Simulation summary

The C-N pair (interstitial C and interstitial N) in Co (Fm-3m) (108-site supercell, 3.70 Å apart, sharing 1 host neighbour, C beside 6 Co, N beside 6 Co) was studied in r2SCAN meta-GGA, where its μ(C) equals 0.11 Bohr magnetons and its μ(N) equals 0.02 Bohr magnetons.